Calculated properties

Calculations on the basal 30° Shockley partial in SiC in P6$_{3}$mc, #186 (4H polytype, Burgers vector 1/3⟨1-100⟩, line along ⟨11-20⟩, glide plane (0001), core structure: glide set, with its core atoms paired along the line, dipole array with cores 17 Å apart) with r2SCAN meta-GGA (remark: not checked against measurements) yield a smallest Si-C bond distance at the C core of the dislocation of 1.81 Å, a maximum Si–C bond length at the C core of 1.98 Å and a homonuclear C-C bond length, C core of 1.74 Å.